{"compound": "ordered Mg0.8Zn0.2O", "space_group": "I4/m", "method": "DFT-LDA", "mean electron effective mass [electron masses]": 0.33}
{"compound": "IrPt", "space_group": "R-3m", "system": "+3% biaxial strain in the (10-10) plane, other dimensions held", "method": "r²SCAN", "mean distance to the nearest neighbour [Å]": 2.788, "shortest distance from Ir to its first shell of neighbours [Å]": 2.788, "longest distance from Ir to its first shell of neighbours [Å]": 2.850}